Calculated properties

Nb3SeS3 [P63/m] by r2SCAN => 4d-projected electron count per Nb site in the occupied bands 4.2, EF-referenced center of mass of the occupied Nb 4d partial DOS -2.83 eV, 4p-projected electron count per Se site in the occupied bands 4.4, EF-referenced center of mass of the occupied Se 4p partial DOS -4.71 eV, 3p-projected electron count per S site in the occupied bands 4.4, EF-referenced center of mass of the occupied S 3p partial DOS -3.96 eV
Co2ZrIn [Fm-3m] by r2SCAN => 5p-projected electron count per In site in the occupied bands 2.7, EF-referenced center of mass of the occupied In 5p partial DOS -3.19 eV
Sc2TiAuO [P4/mmm] by r2SCAN => 3d-projected electron count per Sc site in the occupied bands 1.9, EF-referenced center of mass of the occupied Sc 3d partial DOS -2.25 eV, 3d-projected electron count per Ti site in the occupied bands 2.8, EF-referenced center of mass of the occupied Ti 3d partial DOS -1.52 eV, 5d-projected electron count per Au site in the occupied bands 9.5, EF-referenced center of mass of the occupied Au 5d partial DOS -4.96 eV
La2Cu3Zn4Ga [P-4m2] by r2SCAN => 3d-projected electron count per Zn site in the occupied bands 9.9, EF-referenced center of mass of the occupied Zn 3d partial DOS -7.33 eV, 4s-projected electron count per Ga site in the occupied bands 1.4, EF-referenced center of mass of the occupied Ga 4s partial DOS -6.33 eV, 4p-projected electron count per Ga site in the occupied bands 2.9, EF-referenced center of mass of the occupied Ga 4p partial DOS -2.50 eV
Aurivillius-phase barium bismuth niobate by r2SCAN => 5p-projected electron count per Ba site in the occupied bands 5.9, VBM-referenced center of mass of the occupied Ba 5p partial DOS -10.07 eV, 6s-projected electron count per Bi site in the occupied bands 1.8, VBM-referenced center of mass of the occupied Bi 6s partial DOS -9.00 eV, 6p-projected electron count per Bi site in the occupied bands 1.3, VBM-referenced center of mass of the occupied Bi 6p partial DOS -3.89 eV
VTe3 [P21/m] by r2SCAN+rVV10 => 3d-projected electron count per V site in the occupied bands 3.9, EF-referenced center of mass of the occupied V 3d partial DOS -1.47 eV, 5s-projected electron count per Te site in the occupied bands 1.9, EF-referenced center of mass of the occupied Te 5s partial DOS -11.29 eV, 5p-projected electron count per Te site in the occupied bands 4.2, EF-referenced center of mass of the occupied Te 5p partial DOS -2.97 eV
Zn4O(AsO4)2 [P21/c] by r2SCAN => 2p-projected electron count per O site in the occupied bands 5.1, VBM-referenced center of mass of the occupied O 2p partial DOS -3.04 eV
tilasite (CaMg(AsO4)F) by r2SCAN => 4s-projected electron count per As site in the occupied bands 0.5, VBM-referenced center of mass of the occupied As 4s partial DOS -7.63 eV, 4p-projected electron count per As site in the occupied bands 1.2, VBM-referenced center of mass of the occupied As 4p partial DOS -4.06 eV, 2p-projected electron count per O site in the occupied bands 5.1, VBM-referenced center of mass of the occupied O 2p partial DOS -1.76 eV
Cr3Pd12Ag [P4/mmm] by r2SCAN => 3d-projected electron count per Cr site in the occupied bands 4.8, EF-referenced center of mass of the occupied Cr 3d partial DOS -1.85 eV, 4d-projected electron count per Pd site in the occupied bands 9.3, EF-referenced center of mass of the occupied Pd 4d partial DOS -2.68 eV, 4d-projected electron count per Ag site in the occupied bands 9.8, EF-referenced center of mass of the occupied Ag 4d partial DOS -4.28 eV
DyCoSn [Pnma] by r2SCAN => 5p-projected electron count per Sn site in the occupied bands 3.2, EF-referenced center of mass of the occupied Sn 5p partial DOS -2.72 eV
C12H12AlCl2N [P21] by r2SCAN+rVV10 => 2p-projected electron count per C site in the occupied bands 2.9, VBM-referenced center of mass of the occupied C 2p partial DOS -4.58 eV, 3p-projected electron count per Cl site in the occupied bands 5.5, VBM-referenced center of mass of the occupied Cl 3p partial DOS -2.51 eV
Sr2ScPd3Sb4 [P-4m2] by r2SCAN => 3d-projected electron count per Sc site in the occupied bands 1.8, EF-referenced center of mass of the occupied Sc 3d partial DOS -1.77 eV, 4d-projected electron count per Pd site in the occupied bands 9.4, EF-referenced center of mass of the occupied Pd 4d partial DOS -3.06 eV, 5s-projected electron count per Sb site in the occupied bands 1.7, EF-referenced center of mass of the occupied Sb 5s partial DOS -9.53 eV
K2Zn2SbAs [P-6m2] by r2SCAN+rVV10 => 3p-projected electron count per K site in the occupied bands 6.0, VBM-referenced center of mass of the occupied K 3p partial DOS -14.75 eV, 3d-projected electron count per Zn site in the occupied bands 10, VBM-referenced center of mass of the occupied Zn 3d partial DOS -7.52 eV, 5s-projected electron count per Sb site in the occupied bands 1.7, VBM-referenced center of mass of the occupied Sb 5s partial DOS -9.32 eV
CsCu2Br2Cl [Cmcm] by r2SCAN+rVV10 => 5p-projected electron count per Cs site in the occupied bands 6.0, VBM-referenced center of mass of the occupied Cs 5p partial DOS -8.36 eV, 3d-projected electron count per Cu site in the occupied bands 9.9, VBM-referenced center of mass of the occupied Cu 3d partial DOS -1.07 eV, 4p-projected electron count per Br site in the occupied bands 5.6, VBM-referenced center of mass of the occupied Br 4p partial DOS -3.40 eV
Sr2Ag12Ga5 [R-3m] by r2SCAN => 4d-projected electron count per Ag site in the occupied bands 9.8, EF-referenced center of mass of the occupied Ag 4d partial DOS -5.07 eV, 4s-projected electron count per Ga site in the occupied bands 1.3, EF-referenced center of mass of the occupied Ga 4s partial DOS -6.41 eV, 4p-projected electron count per Ga site in the occupied bands 2.6, EF-referenced center of mass of the occupied Ga 4p partial DOS -3.30 eV
CsTl2BS3 [P21/m] by r2SCAN+rVV10 => 5p-projected electron count per Cs site in the occupied bands 5.9, VBM-referenced center of mass of the occupied Cs 5p partial DOS -8.00 eV, 6s-projected electron count per Tl site in the occupied bands 1.8, VBM-referenced center of mass of the occupied Tl 6s partial DOS -4.31 eV, 6p-projected electron count per Tl site in the occupied bands 1.0, 2p-projected electron count per B site in the occupied bands 2.3
antiperovskite potassium auride oxide by r2SCAN+rVV10 => 3p-projected electron count per K site in the occupied bands 6.0, VBM-referenced center of mass of the occupied K 3p partial DOS -13.79 eV, 5d-projected electron count per Au site in the occupied bands 9.9, VBM-referenced center of mass of the occupied Au 5d partial DOS -3.39 eV, 2p-projected electron count per O site in the occupied bands 5.3, VBM-referenced center of mass of the occupied O 2p partial DOS -0.46 eV
CaCu3Ga2Sb2O12 [Pn-3] by r2SCAN+U => 5s-projected electron count per Sb site in the occupied bands 0.7, VBM-referenced center of mass of the occupied Sb 5s partial DOS -8.41 eV, 5p-projected electron count per Sb site in the occupied bands 1.1, VBM-referenced center of mass of the occupied Sb 5p partial DOS -5.04 eV, 2p-projected electron count per O site in the occupied bands 5.1, VBM-referenced center of mass of the occupied O 2p partial DOS -2.75 eV
Y2RhIrSi4 [Amm2] by r2SCAN => 4d-projected electron count per Y site in the occupied bands 2.1, EF-referenced center of mass of the occupied Y 4d partial DOS -2.66 eV, 4d-projected electron count per Rh site in the occupied bands 8.4, EF-referenced center of mass of the occupied Rh 4d partial DOS -3.32 eV, 5d-projected electron count per Ir site in the occupied bands 8.2, EF-referenced center of mass of the occupied Ir 5d partial DOS -3.55 eV
C14H18Cl2N2O2Pd [P21/c] by r2SCAN+rVV10 => 2p-projected electron count per N site in the occupied bands 3.9, VBM-referenced center of mass of the occupied N 2p partial DOS -6.76 eV, 1s-projected electron count per H site in the occupied bands 0.6, VBM-referenced center of mass of the occupied H 1s partial DOS -6.25 eV, 4d-projected electron count per Pd site in the occupied bands 8.8, VBM-referenced center of mass of the occupied Pd 4d partial DOS -1.55 eV
LiSc5S8 [F-43m] by r2SCAN => 3d-projected electron count per Sc site in the occupied bands 1.6, 3p-projected electron count per S site in the occupied bands 4.9, VBM-referenced center of mass of the occupied S 3p partial DOS -1.76 eV
Y3RhAg2In3 [P-62m] by r2SCAN => 4d-projected electron count per Y site in the occupied bands 2.0, EF-referenced center of mass of the occupied Y 4d partial DOS -2.06 eV, 4d-projected electron count per Rh site in the occupied bands 8.4, EF-referenced center of mass of the occupied Rh 4d partial DOS -2.09 eV, 4d-projected electron count per Ag site in the occupied bands 9.7, EF-referenced center of mass of the occupied Ag 4d partial DOS -5.40 eV
La3RhO7 [Cmcm] by r2SCAN => 2p-projected electron count per O site in the occupied bands 4.7, VBM-referenced center of mass of the occupied O 2p partial DOS -2.42 eV
Y4CuSe2S [P2/m] by r2SCAN => 4d-projected electron count per Y site in the occupied bands 2.2, EF-referenced center of mass of the occupied Y 4d partial DOS -2.82 eV, 3d-projected electron count per Cu site in the occupied bands 9.6, EF-referenced center of mass of the occupied Cu 3d partial DOS -3.36 eV, 4p-projected electron count per Se site in the occupied bands 4.6, EF-referenced center of mass of the occupied Se 4p partial DOS -4.64 eV
La8In [C2/m] by r2SCAN => 5p-projected electron count per In site in the occupied bands 2.1, EF-referenced center of mass of the occupied In 5p partial DOS -1.33 eV
Sc2SbTe [P4/mmm] by r2SCAN+rVV10 => 3d-projected electron count per Sc site in the occupied bands 1.9, EF-referenced center of mass of the occupied Sc 3d partial DOS -2.86 eV, 5s-projected electron count per Sb site in the occupied bands 1.6, EF-referenced center of mass of the occupied Sb 5s partial DOS -10.03 eV, 5p-projected electron count per Sb site in the occupied bands 4.1, EF-referenced center of mass of the occupied Sb 5p partial DOS -3.08 eV
NpPuO4 [R-3m] by r2SCAN+U => 5f-projected electron count per Pu site in the occupied bands 4.8, VBM-referenced center of mass of the occupied Pu 5f partial DOS -1.88 eV, 2p-projected electron count per O site in the occupied bands 4.7, VBM-referenced center of mass of the occupied O 2p partial DOS -3.36 eV
RbNa2Cu3As2 [R-3m] by r2SCAN => 4p-projected electron count per As site in the occupied bands 4.5, VBM-referenced center of mass of the occupied As 4p partial DOS -2.41 eV
ordered ZrSb0.5As0.5 [R3m] by r2SCAN => 4s-projected electron count per As site in the occupied bands 1.5, EF-referenced center of mass of the occupied As 4s partial DOS -12.03 eV, 4p-projected electron count per As site in the occupied bands 3.7, EF-referenced center of mass of the occupied As 4p partial DOS -4.12 eV
Ta6VMo [I4/mmm] by r2SCAN => 5d-projected electron count per Ta site in the occupied bands 4.0, EF-referenced center of mass of the occupied Ta 5d partial DOS -1.87 eV, 3d-projected electron count per V site in the occupied bands 3.8, EF-referenced center of mass of the occupied V 3d partial DOS -1.49 eV, 4d-projected electron count per Mo site in the occupied bands 5.4, EF-referenced center of mass of the occupied Mo 4d partial DOS -1.99 eV
V2Ir3Pt3 [Pm] by r2SCAN => 3d-projected electron count per V site in the occupied bands 3.8, EF-referenced center of mass of the occupied V 3d partial DOS -2.68 eV, 5d-projected electron count per Ir site in the occupied bands 7.9, EF-referenced center of mass of the occupied Ir 5d partial DOS -3.76 eV, 5d-projected electron count per Pt site in the occupied bands 8.8, EF-referenced center of mass of the occupied Pt 5d partial DOS -4.52 eV
Tl3Mn2ZrSe6 [C2/m] by r2SCAN+rVV10 => 6s-projected electron count per Tl site in the occupied bands 1.8, EF-referenced center of mass of the occupied Tl 6s partial DOS -4.92 eV, 6p-projected electron count per Tl site in the occupied bands 1.0, 3d-projected electron count per Mn site in the occupied bands 5.3, EF-referenced center of mass of the occupied Mn 3d partial DOS -3.21 eV, 4d-projected electron count per Zr site in the occupied bands 2.6